DFT results

- BaSi2B2O8 in P-3c1, trigonal, temperature: 300: Boltzmann equation in r2SCAN isotropic average of the lattice thermal conductivity tensor at 300 K (Boltzmann transport, r2SCAN meta-GGA) 4.76 W/(m K), lattice contribution to the thermal conductivity along the least conducting axis at 300 K, calculated by solving the BTE with the r²SCAN functional 1.28 W/(m K), ratio of κ_L in the most conductive direction to that in the least conductive at 300 K (Boltzmann transport, r²SCAN) 5.09, r2SCAN Boltzmann-equation mean phonon linewidth relative to frequency at 300 K 2.3 %, wave-like tunneling fraction of the lattice thermal conductivity at 300 K from the Boltzmann transport equation with r2SCAN 10 %